Calculated properties

## karrooite (magnesium dititanate), biaxially strained by +1% in the (001) plane
rigid-ion Morse (force field) results
strain energy: 2.447 meV per atom
mean in-plane stress σ∥ (positive = tensile): 3.313 GPa

## SiGe3O8 (space group #5), -2% strain applied along the [010] axis
r²SCAN results
direction-averaged hole mass mh (harmonic mean): 2.651 m₀
strain energy: 0.933 meV per atom
σ (uniaxial, tension positive): -0.748 GPa

## Ni6PtMn (space group #123), pressure: 20 GPa
MACE-MPA-0 (machine-learned potential) results
mean atomic volume: 11 Å3/atom

## MoTaHf2Si4 (space group #25)
WC results
remark: doubtful: it includes the strain energy of another functional's geometry
ΔEf: -0.4 eV per atom

## NbSe2, sheet, +1.5% uniaxial strain in its plane, at right angles to a shortest lattice vector
GGA-PBE results
density of states within about 0.2 eV of the Fermi energy: 0.917 states/eV per atom
strain energy: 1.808 meV per atom
uniaxial membrane stress (negative in compression): 1.149 N/m

## GaSc2BBi4 (space group P3m1)
GGA-PBE results
ΔEf: 0.2 eV per atom

## zirconium(IV) selenide (ZrSe2) (space group #225)
LDA results
mean Fermi velocity ⟨vF⟩: 3.502 10⁵ m/s

## CsAu3O2 (space group P-3m1)
GGA-PBE results
ΔEf: -0.5 eV per atom